Simulation summary

When A15 V3Ir [Pm-3n] (ε_biax = +1.2% in the (111) plane) is calculated with WC, the D(E) averaged from about 0.2 eV below to about 0.2 eV above EF is 0.689 states/eV per atom. We ran PBEsol on H-phase Ti2AlN (ε_biax = -0.5% in the (0001) plane) and found that its D(E) averaged from about 0.2 eV below to about 0.2 eV above EF is 0.458 states/eV per atom, its energy relative to the unstrained structure is 0.740 meV atom⁻¹ and its mean biaxial stress (tension positive) is -1.763 GPa. We ran r2SCAN on orthorhombic Ca2RhSi [Amm2] and found that its D(E) averaged from about 0.2 eV below to about 0.2 eV above EF is 0.457 states/eV per atom, its ⟨vF⟩ is 4.430 10⁵ m/s, its Drude ħω_p (rms average over x, y and z) is 3.836 eV and its direction-averaged ρλ is 19.62 10⁻¹⁶ Ω m². We ran LDA on hexagonal ZrCuGe [P6_3/mmc] and found that its D(E) averaged from about 0.2 eV below to about 0.2 eV above EF is 0.376 states/eV per atom. When tetragonal Nb2Pd [I4/mcm] (ε_biax = -2.4% in the (001) plane) is calculated with PBEsol, the D(E) averaged from about 0.2 eV below to about 0.2 eV above EF is 1.139 states/eV per atom, the energy relative to the unstrained structure is 23.68 meV atom⁻¹ and the mean biaxial stress (tension positive) is -9.556 GPa. When tetragonal ordered Ti0.5Zr0.5 [I4/mmm] is calculated with SG4, the D(E) averaged from about 0.2 eV below to about 0.2 eV above EF is 1.520 states/eV per atom. When CsCl-type InLa [Pm-3m] is calculated with r2SCAN, the D(E) averaged from about 0.2 eV below to about 0.2 eV above EF is 0.462 states/eV per atom, the ⟨vF⟩ is 4.194 10⁵ m/s, the VRH shear modulus G is 22.35 GPa, the VRH-averaged elastic modulus E is 58.49 GPa, the elastic stiffness coefficient c11 is 63.17 GPa and the elastic stiffness coefficient c12 is 44.88 GPa. When L12 PtPd3 is calculated with HISS, the D(E) averaged from about 0.2 eV below to about 0.2 eV above EF is 1.087 states/eV per atom and the ⟨vF⟩ is 3.633 10⁵ m/s.